Compound & Symmetry & Case & Method & Remark & Result \\
\hline
SiO2 on the polar faces of 4H-SiC (model 4) & - & C dangling bond (backed by three C, a C on a Si site of the top layer) (charge 0; spin moment 1 μB; 1.1 Å into the 4H-SiC from the interface at the Si face (0001) of 4H-SiC; nearest its centre are C at 0.0 Å, C at 1.6 Å and C at 1.6 Å) in a stack & PBEsol on HSE06 geometries & atoms' shifts narrowly missed their lab check; one small model of the interface & mean initial-state O 1s core-electron binding energy shift (ΔCEBE) induced by the defect on 2 atoms lying 3.6 Å from its centre -0.03 eV; change in initial-state C 1s binding energy caused by the defect at one atom 3.6 Å from its centre 0.02 eV \\
methylated amorphous SiO2 (a model of SiOCH), with 2.8 Si-CH3 and 1.4 OH per nm² & - & reaction O-H* + Ir(acac)3 → O-Ir(acac)2* + Hacac (Ir(acac)3 = tris(acetylacetonato)iridium) at a full inhibitor layer of (dimethylamino)trimethylsilane (bound by SiMe3(NMe2) + H* → SiC3H9* + C2H7N; 0.7 per nm²), 1.45 nm² cell, gas at 10 Pa & transition-state theory on HSE06-D3(BJ)//r2SCAN+rVV10 & not checked against measurements; crowded by its periodic images; one patch of a glass that a learned potential made; the product can fall back, so it assumes a further step that takes 1 s; the slab may have a lower form; with estimated vibrations & log₁₀ of the net reaction rate per surface site (s⁻¹) at 150 °C, side reactions ignored -25.3; log₁₀ of the net reaction rate per surface site (s⁻¹) at 250 °C, side reactions ignored -21.9; log₁₀ of the net reaction rate per surface site (s⁻¹) at 350 °C, side reactions ignored -18.4 \\
cubic In2O3 & - & Bi_In, on the In site with 6 O neighbours at a mean 2.19 Å, net spin 0 μB at charge +2 and 1 μB at charge +1, in a metastable form at charge +2 & DD-r2SCAN & the host also self-traps holes; such values missed their lab check & photoluminescence linewidth at 0 K for recombination of a valence-band hole with the defect in charge state +1 0.54 eV \\
Cu(100), with half a layer of Cl in fourfold hollows (c(2×2)) & - & butanethiol adsorbed, 1.01 nm² cell, gas at 10 Pa & transition-state theory on optB88-vdW//r2SCAN+rVV10 & not checked against measurements & log10 θ_eq of the intact molecule at 250 °C, neglecting reactions -7.9 \\
gas-phase reaction MoO2F → MoO2 + F & - & - & a collision-limit estimate on r2SCAN-D4//PBE0-D3(BJ) with Lindemann falloff & not checked against measurements & log10 of the upper-bound rate coefficient in s⁻¹ (300 °C, 100 Pa N2 buffer gas) -38.6 \\
pristine Mo(110) & - & reaction [C6H6N]* + Mo(NtBu)2(NMe2)2 → NMe2* + [C6H6N]Mo(NtBu)2(NMe2)* (Mo(NtBu)2(NMe2)2 = bis(tert-butylimido)bis(dimethylamido)molybdenum) at a full inhibitor layer of aniline (bound by aniline → C6H6N* + ½ H2; 2.6 per nm²), less one molecule per cell,, 1.54 nm² cell & rev-vdW-DF2//r2SCAN+rVV10 & not checked against measurements & reaction energy before product desorption, relative to the separated reactants -1.52 eV \\
C & Fd-3m & Cu on C's site & r²SCAN & - & nearest-neighbor Cu-C distance (charge state -1) 1.75 Å; off-center distance of the Cu dopant, charge state -1 0.08 Å \\
three-step thermal ALD of CoAl with Co(CO)3(NO), Al(CH3)3 and H2 pulses, in that order, on CoAl(110) with mixed Al–Co termination & - & doses: 10 Pa for 2 s then 100 Pa for 10 s then 100 Pa for 10 s, with 5 s purges & a mean-field microkinetic model on r2SCAN+rVV10//rev-vdW-DF2 (worse than guessing on published processes) & this model missed its lab check; growth from the precursor alone may be false; the model has no sink for the precursor's carbon, so any that stays limits growth; saturation is unsure, as dense layers rebuild the surface; the slab's lower magnetic state isn't used; no growth of CoAl, with solid AlN favoured; that may be false, as this functional puts deposition too far uphill; not yet steady & net Al GPC at 200 °C 0.00 atoms/nm²; net Co GPC at 200 °C 0.036 atoms/nm² \\
neutral complex [NbO(C2H3O2)(OH)2(H2O)] in water & - & distorted octahedral, singlet, ligand bound by 2 carboxyl O; ligand, in any protonation state: acetate & B3LYP-D4/C-PCM with no outer waters & - & d(Nb–O_carboxyl) 2.226 Å; Nb–oxo bond length 1.724 Å; Nb–O(hydroxide) bond distance 1.928 Å; Nb–OH2 bond length 2.439 Å \\
RhH(PF3)* on Al/Rh-terminated RhAl(110) & - & - & RPBE//rev-vdW-DF2 & the same calculation in rev-vdW-DF2 missed its lab check & E_form using solid Rh and HF, PH3 and H2 gases as references -2.08 eV \\
stack of α-In2Se3 (fourfold side up), α-In2Se3 (fourfold side down) and α-In2Se3 (fourfold side down) (bottom to top) in AcBbA BcCaB CaAbC stacking & - & sites lettered from the bottom, anions in capitals & LDA & not checked against measurements; rough, as the gap is nearly or fully closed & electrostatic potential of the top vacuum region relative to the bottom one -729.3 mV; out-of-plane 2D polarization (positive upward) -6.457 pC/m \\
lone Rh adatom on Rh(111) strained biaxially by +3% & - & - & GGA-PBEsol & not checked against measurements; functionals disagree on its spin & surface migration energy by the hopping mechanism, easiest direction 0.342 eV \\